Simulation summary

SiBCN glass (H atomic fraction 8%, model stoichiometry Si28B24N54C8H10), reaction Si-C + NH3 → Si-NH2 + H-C of one molecule with one Si-C bond, one site picked for a low-lying TS, d(Si–C) = 1.93 Å, attacked Si bound to 3 N + 1 C, leaving C to 2 B + 2 Si, ∠Si–C–X = 95°, 112°, 129°
functional: r²SCAN on r²SCAN+rVV10 geometries
remark: not checked against measurements; the glass is a bond-switching model; this glass's gap and easiest reactions may be those of defects
pre-reaction complex (PRC) formation energy from the free gas molecule and the empty glass host: -0.56 eV

non-crystalline SiCN hydrogenated to 39 at.% H (cell formula Si36N22C28H54), reaction Si-C + CH3OH → Si-OCH3 + H-C of one molecule with one Si-C bond, one site picked for a low-lying TS, d(Si–C) = 1.92 Å, attacked Si bound to 2 N + 2 C, leaving C to 1 H + 3 Si, ∠Si–C–X = 93°, 102°, 146°
functional: r²SCAN on r²SCAN+rVV10 geometries
remark: not checked against measurements; the glass is a bond-switching model
pre-reaction complex (PRC) formation energy from the free gas molecule and the empty glass host: -0.28 eV

Si40C44H60 model of a-SiC:H at 42 at% H, reaction Si-CH3 + HCl → Si-Cl + CH4 of one molecule with one Si-CH3 bond, attack at Si in 4-fold C coordination, breaking a typical 1.89 Å bond to C, which has 3 H and 1 Si nearest neighbors and bond angles of 111°, 111° and 112° with that bond
functional: PBE0-D3(BJ) on r²SCAN+rVV10 geometries
remark: not checked against measurements; the glass is a bond-switching model
pre-reaction complex (PRC) formation energy from the free gas molecule and the empty glass host: 0.59 eV

porous OSG (SiCOH) network of composition Si27C18O45H54 with three Si atoms for every two methyl groups, reaction Si-CH3 + HCl → Si-Cl + CH4 of one molecule with one Si-CH3 bond, at one 1.84 Å bond picked for a low transition state, with the attacked Si bonded to O at 1.62, O at 1.62, O at 1.63 and C at 1.84 Å, and the leaving C to 3 H and 1 Si at angles of 111°, 111° and 112° to the bond
functional: rev-vdW-DF2 on r²SCAN+rVV10 geometries
remark: not checked against measurements; the glass is a bond-switching model
pre-reaction complex (PRC) formation energy from the free gas molecule and the empty glass host: -0.39 eV

amorphous organosilicate dielectric (SiCOH) containing one -CH3 group per silicon atom (simulated as Si22C22O33H66), reaction Si-O + H2 → Si-H + H-O of one molecule with one Si-O bond, at one 1.63 Å bond selected for a low product energy, attacked Si coordinated by 3 O and 1 C, leaving O by 2 Si, Si–O–Si angle 135°
functional: PBE0-D3(BJ) on r²SCAN+rVV10 geometries
remark: not checked against measurements; the glass is a bond-switching model
pre-reaction complex (PRC) formation energy from the free gas molecule and the empty glass host: 0.22 eV

glassy phosphosilicate network of composition Si32P4O74 with 0.125 P atoms per Si, reaction Si-O + HCl → Si-Cl + H-O of one molecule with one Si-O bond, one scissile bond of 1.63 Å selected for a low-lying transition state, with 4 O around the target Si and 2 Si around the leaving O, whose other bond is at 137° to it
functional: r²SCAN on r²SCAN+rVV10 geometries
remark: not checked against measurements; the glass is a bond-switching model
pre-reaction complex (PRC) formation energy from the free gas molecule and the empty glass host: -0.17 eV

hybrid organosilica glass (SiCOH) with CH2 substituted for one in four bridging oxygens (simulation cell Si32C16O48H32), reaction Si-C + NH3 → Si-NH2 + H-C of one molecule with one Si-C bond, one site picked for a low-lying TS, d(Si–C) = 1.88 Å, attacked Si bound to 1 O + 3 C, leaving C to 2 H + 2 Si, ∠Si–C–X = 103°, 112°, 120°
functional: r²SCAN+rVV10
remark: not checked against measurements; the glass is a bond-switching model
pre-reaction complex (PRC) formation energy from the free gas molecule and the empty glass host: 0.80 eV

borophosphosilicate glass with three B and two P to 14 Si (modelled as Si28B6P4O75), reaction B-O + H2O → B-OH + H-O of one molecule with one B-O bond, at one 1.37 Å bond picked for a low transition state, with the attacked B bonded to 3 O, and the leaving O to 1 B and 1 Si at an angle of 123° to the bond
functional: r²SCAN+rVV10
remark: not checked against measurements; the glass is a bond-switching model
pre-reaction complex (PRC) formation energy from the free gas molecule and the empty glass host: -0.73 eV

Al2SiO5 glass, reaction Al-O + HF → Al-F + H-O of one molecule with one Al-O bond, single typical site: bond length 1.75 Å, Al under attack with 4 O neighbors, departing O with 3 Al neighbors and angles to the bond of 93° and 146°
functional: r²SCAN on r²SCAN+rVV10 geometries
remark: not checked against measurements; a learned potential made the glass; the search is unsure in glasses with a metal
pre-reaction complex (PRC) formation energy from the free gas molecule and the empty glass host: -0.48 eV

Al3O3N glass, reaction Al-O + H2O → Al-OH + H-O of one molecule with one Al-O bond, one 1.74 Å bond picked for low TS energy and forming Al–O–Al angles of 117° and 126°, with 3 O and 1 N on the attacked Al and 3 Al on the leaving O
functional: r²SCAN on r²SCAN+rVV10 geometries
remark: not checked against measurements; a learned potential made the glass; other bonds change too; the search is unsure in glasses with a metal
pre-reaction complex (PRC) formation energy from the free gas molecule and the empty glass host: -0.21 eV

FSG (SiOF) with 7 at.% F (modeled as Si36F8O68), reaction Si-F + H2O → Si-OH + HF of one molecule with one Si-F bond, at one 1.59 Å Si–F bond selected for a low transition-state energy, attacked Si coordinated by 1 F and 3 O, leaving F by 1 Si
functional: r²SCAN+rVV10
remark: not checked against measurements; the glass is a bond-switching model
pre-reaction complex (PRC) formation energy from the free gas molecule and the empty glass host: -0.45 eV

HfO2 glass, reaction Hf-O + CH3OH → Hf-OCH3 + H-O of one molecule with one Hf-O bond, a single bond of length 2.4 Å selected for low TS energy, target Hf bound to 6 O, departing O bound to 4 Hf at 88°, 122° and 132° from the bond
functional: r²SCAN on r²SCAN+rVV10 geometries
remark: not checked against measurements; a learned potential made the glass; other bonds change too; the search is unsure in glasses with a metal
pre-reaction complex (PRC) formation energy from the free gas molecule and the empty glass host: 0.38 eV